Simulation summary

[r²SCAN] tetragonal Ti4Fe5Ga in P4/mmm, no. 123, (110) slab, 4.1 Å film (remark: doubtful): E_surf = 1.9 J m⁻²
[MS-PBEl] hexagonal Mg3Y3PtPd2 in P-62m, no. 189, (10-10) slab, 12.6 Å film: calculated bandgap energy = 0.0 eV
[PBEsol+DMFT] tetragonal MgRh2NiN in P4/mmm, no. 123, neutral nitrogen vacancy, 30-atom cell: largest lasting magnetic moment of any d shell in the paramagnetic regime = 0.235 Bohr magnetons, largest instantaneous d-shell moment m_inst = 1.205 Bohr magnetons
[PET-MAD-S 1.6+D3(BJ) (machine-learned potential)] tetragonal ordered Cd0.4Zn0.6Se in I-4m2, no. 119, (100) slab, 4.1 Å film: E_surf = 0.5 J m⁻²